gas-phase reaction Mo(CO)5(PH3) → Mo(CO)5 + PH3
functional: ωB97M-V//PBE0-D3(BJ)
remark: this method missed its lab check
BDE at 298 K: 136.0 kJ mol⁻¹
Gibbs free energy of reaction at 298 K and 1 bar: 99 kJ mol⁻¹
Gibbs free energy of reaction at 500 K and 1 bar: 72 kJ mol⁻¹
Gibbs free energy of reaction at 700 K and 1 bar: 45 kJ mol⁻¹

gas-phase reaction V(vinyl)Cl3 → VCl3 + vinyl
functional: r²SCAN-D4//PBE0-D3(BJ)
remark: not checked against measurements
BDE at 298 K: 220.7 kJ mol⁻¹

gas-phase reaction ZrMe(OMe)3 → ZrMe(OMe)2 + OMe
functional: ωB97M-V//PBE0-D3(BJ)
remark: not checked against measurements
BDE at 298 K: 488.4 kJ mol⁻¹
Gibbs free energy of reaction at 298 K and 1 bar: 435 kJ mol⁻¹
Gibbs free energy of reaction at 500 K and 1 bar: 396 kJ mol⁻¹
Gibbs free energy of reaction at 700 K and 1 bar: 357 kJ mol⁻¹

gas-phase reaction MoCl5(NHMe) → MoCl5 + NHMe
functional: ωB97M(2)//PBE0-D3(BJ)
remark: not checked against measurements
BDE at 298 K: 166.8 kJ mol⁻¹

the gas-phase reaction Co(triaz)3 → Co(triaz)2 + triaz, triaz: 1,3-diisopropyltriazenido
functional: r²SCAN-D4//PBE0-D3(BJ)
remark: not checked against measurements; the functionals disagree widely; a ground state's spin is unsure
BDE at 298 K: 239.4 kJ mol⁻¹

gas-phase reaction BiH2(hmds) → BiH2 + hmds, hmds: bis(trimethylsilyl)amido
functional: r²SCAN-D4//PBE0-D3(BJ)
remark: not checked against measurements
BDE at 298 K: 216.0 kJ mol⁻¹

gas-phase reaction AgCl(SMe2) → AgCl + Me2S
functional: r²SCAN-D4//PBE0-D3(BJ)
remark: not checked against measurements
BDE at 298 K: 143.5 kJ mol⁻¹

the gas-phase reaction SiCl3(OAc) → SiCl3 + OAc
functional: ωB97M(2)//PBE0-D3(BJ)
remark: not checked against measurements
BDE at 298 K: 490.6 kJ mol⁻¹